| formula | symmetry | case | theory | calculated band-gap energy [eV] |
|---|---|---|---|---|
| orthorhombic Y2PtSi | Amm2 | (010) slab, 4.0 Å thick | HSE06 | 0.36 |
| orthorhombic TlPS3 | Immm | (110) slab, 5.1 Å thick | r²SCAN | 2.24 |
| monoclinic ordered K2SiAs1.5P0.5 | Cm | - | DD-RSH-CAM | 2.04 |
| Cs2K2ZnSb2 | R-3m | - | TPSSh | 1.63 |